DFT results

compound; symmetry; case; experiment; theory; remark; result
Zn2SnPbAs2Sb2; C2; -; -; PBEsol; -; enthalpy of formation 0.01 eV atom⁻¹
K2MnHgCl6; P-1, triclinic; iodine-on-chlorine substitution (site 2 of 3), sublattice concentration 1/18; -; r2SCAN; not the ground state; "lattice constant a 7.148 angstrom; b lattice parameter 7.365 angstrom; c 7.064 angstrom; average nearest-neighbor distance at the 2-coordinate dopant site 2.848 angstrom; ΔV_atom/V_atom 3.736 %"
Cd2Zn3S4Se; Imm2; (100) surface, 7.9 Å film; -; HISS; -; valence band maximum below the vacuum level 6.85 eV
(10-10) Fe7GaAl4 surface; P-3m1, trigonal; 10.5 Å thick; -; mBEEF; -; "DOS within ~0.2 eV of E_F 0.567 states/eV per atom; spin polarization around the Fermi energy -23.84 %; largest atomic spin magnetic moment 2.825 μ_B"
La2WMoC3; Cm; -; -; r2SCAN+SOC; doubtful: it includes the strain energy of another functional's geometry; enthalpy of formation -0.30 eV atom⁻¹
KHS; Cmcm, orthorhombic; arsenic-on-sulfur substitution, sublattice concentration 1/8; -; HSE06; -; "calculated widest band gap in the vicinity of the Fermi level 1.690 eV; calculated energy gap between occupied and unoccupied states 1.370 eV; net spin magnetic moment per cell 1 μ_B; largest atomic spin magnetic moment 0.381 μ_B"
(010) BaInTaO5 surface; C2/c, monoclinic; 9.7 Å thick; -; PBEsol; -; valence band maximum below the vacuum level 5.36 eV
(101) TiNi2Si3 surface; I4/mmm, tetragonal; 3.7 Å thick; -; AM05; -; DOS within ~0.2 eV of E_F 0.557 states/eV per atom
(001) ordered Sb2Se1.5Te1.5 surface; Immm, orthorhombic; 10.8 Å thick; bulk Sb2Se1.5Te1.5 (alloy): optical gap 0.09 eV (optical properties); HSEsol; -; calculated bandgap 0.00 eV
Ba4CaMg3Ge4; Pm, monoclinic; -; -; PET-OMAD-S (machine-learned potential); -; "shear sound speed (polycrystalline) 2.073 km s⁻¹; Debye temperature from elastic constants 224.0 K"
Au3CuGa2; Pmmn, orthorhombic; -; -; AM05; doubtful: it includes the strain energy of another functional's geometry; enthalpy of formation -0.12 eV atom⁻¹
In5GaN6; P2, monoclinic; tin-on-indium substitution (site 2 of 3), sublattice concentration 1/10; -; HSE06; doubtful: it includes the strain energy of another functional's geometry; substitution energy 0.75 eV